Simulation summary

According to BEEF-vdW, Ba3AlGaGeSi in Cc has a density of states within about 0.4 eV of the Fermi energy of 0.467 states/eV per atom.

At the DFT-PBEsol level, BeZn2Te2Se in Cm shows an ε(0) of 10.5.

According to SCAN0, Rb<sub>3</sub>PoH in R-3m has a computed widest band gap in the vicinity of the Fermi level of 3.763 eV and a computed energy gap between occupied and unoccupied states of 3.763 eV.

According to hybrid DFT (HSE06), the (11-20) surface of Ce2N2Se in P-3m1 (7.8 Å film) has an E<sub>surf</sub> of 0.98 J m⁻².

According to r2SCAN+D3(BJ), a vanadium dopant on a niobium site (4-fold site) in Nb<sub>2</sub>W<sub>2</sub>S<sub>5</sub>Te<sub>3</sub> in Pm (1 in 4) has a substitution energy E<sub>sub</sub> of 0.34 eV.

According to DFT-PBEsol, a neutral Rh-on-Ni antisite in Hf3Rh3Ni2B in P-62m (27-atom cell) has a density of states within about 0.4 eV of the Fermi energy of 0.483 states/eV per atom.

According to DFT (r2SCAN), a (11-20)-oriented FrCrSe<sub>2</sub> surface in R3m (5.8 Å film) has a maximum atom-resolved spin moment of 3.386 μ_B.

According to DFT-PBEsol, a (010) film of Ag5Cu (about 8 Å thick ({11-20} on the underlying hexagonal axes), with Zn for the outermost Ag) has an average nearest-neighbour interatomic distance of 2.583 Å, a z<sub>max</sub> − z<sub>min</sub> of the atomic positions of 6.736 Å and a distance from a substituted site to the nearest host atom in the film of 2.504 Å.

According to HSEsol, a (110)-oriented film of TiNiCuAl (about 8 Å thick) has an E<sub>vac</sub> − E<sub>F</sub> of 4.42 eV.

According to DFT (r2SCAN), TaWMo<sub>2</sub>Se<sub>8</sub> in Cm has a density of states within about 0.4 eV of the Fermi energy of 0.295 states/eV per atom.

According to DFT (LDA), the (110) surface of VIrCoAl in F-43m (8.3 Å film) has a density of states within about 0.2 eV of the Fermi energy of 0.887 states/eV per atom, a spin polarisation in the vicinity of the Fermi level of 8.86 % and a maximum atom-resolved spin moment of 0.394 μ_B.

At the DFT (r2SCAN) level, a neutral titanium monovacancy (site 4 of 4) in Ti<sub>4</sub>CuAl<sub>5</sub> in P3m1 (40-atom cell) shows an average nearest-neighbor outward relaxation at the defect site of -0.029 Å and a greatest distance moved by any host atom of 0.493 Å.

According to DFT (r2SCAN), a neutral rhodium monovacancy (site 1 of 3) in MgY<sub>4</sub>Rh<sub>5</sub> in P4/mmm (40-atom cell) has a density of states within about 0.4 eV of the Fermi energy of 0.443 states/eV per atom.

According to hybrid DFT (HSE06), a (1 1 0)-oriented Ni<sub>3</sub>CuAl<sub>2</sub> surface in P4/mmm (8.2 Å film) (remark: doubtful: it includes the strain energy of another functional's geometry) has an E<sub>surf</sub> of 1.68 J m⁻².

At the DFT-PBEsol level, the (110) surface of Sc5Al3 in P4/mmm (4.4 Å film) shows an E<sub>surf</sub> of 1.39 J m⁻².

At the hybrid DFT (HSE06) level, the (11-20) surface of MgCdTe2 in R3m (4.6 Å film) shows an electron affinity χ of 2.98 eV.

According to hybrid DFT (HSE06), a (1 1 0)-oriented YbHg surface in Pm-3m (15.6 Å film) has an E<sub>vac</sub> − E<sub>F</sub> of 3.24 eV.

At the hybrid DFT (HSE06) level, a (1 0 0)-oriented MgY<sub>2</sub>Se<sub>3</sub> surface in I4/mmm (7.9 Å film) shows an E<sub>vac</sub> − E<sub>F</sub> of 3.14 eV.

At the DFT-PBEsol level, a neutral tantalum-on-molybdenum antisite defect in TaMoCN in P-3m1 (32-atom cell, from the pure elements) shows a defect formation energy of -0.75 eV.

According to DFT (r2SCAN), a neutral selenium monovacancy (5-fold site) in Sc<sub>6</sub>ZrSe<sub>8</sub> in I4/mmm (30-atom cell) has an average nearest-neighbor outward relaxation at the defect site of -0.131 Å and a greatest distance moved by any host atom of 0.450 Å.

According to DFT (r2SCAN), a (1 0 0)-oriented SrAu<sub>2</sub>P surface in I-4m2 (6.5 Å film) has an E<sub>surf</sub> of 0.81 J m⁻².

According to EV93, a (10-10)-oriented BaMn<sub>3</sub>As<sub>3</sub> surface in P6<sub>3</sub>/m (15.0 Å film) (remark: doubtful) has an E<sub>vac</sub> − E<sub>F</sub> of 2.76 eV.

At the PET-MAD-S 1.6 (machine-learned potential) level, Sc7TaPt2Pd4Zn2 in Cm (close pair) (remark: doubtful: the cells may differ in a second way, such as a distortion that only some of them made, so their differences needn't come from the stated change) shows an energy of the pair relative to the two isolated defects of -0.116 eV.

At the DFT (r2SCAN) level, a tantalum dopant on a vanadium site in Ti<sub>2</sub>VMo<sub>5</sub> in I4/mmm (1 in 4) shows a cell length a of 6.277 Å, a c-axis length of 6.253 Å, an average nearest-neighbor distance at the 8-coordinate dopant site of 2.761 Å and a ΔV/V (per-atom volumes) of 0.997 %.